Compound & Space group & System & Functional & Result \\
\hline
PdTl$_2$Cl$_6$(111) surface & Fm-3m & 11.2 Å thick film & rev-vdW-DF2 & electron affinity 5.80 eV \\
Mo$_6$CuPt & Pm-3 & - & GGA-PBEsol & volume 14.8 Å³/atom \\
Ca$_2$Rh$_3$Al & R-3m & substitutional Zn impurity at the Al site, site fraction 1/4 & HSE & substitution energy 1.12 eV \\
Ir$_2$PdSi$_2$ & P4/mbm & - & HSE & calculated band gap 0.00 eV \\